Ti2SiGe (010) in C2/m, 9.1 Å slab | WC | work function: 4.1 eV
CoFe, (010)-oriented slab, film thickness ~10 Å, {110}-oriented with respect to the parent cubic axes, Mn in place of the outermost Fe | DFT (PBEsol) | electronic density of states near the Fermi level (within about 0.2 eV): 1.024 states/eV per atom | spin polarization near the Fermi level: -40.44 % | max. atomic spin moment ms: 3.053 Bohr magnetons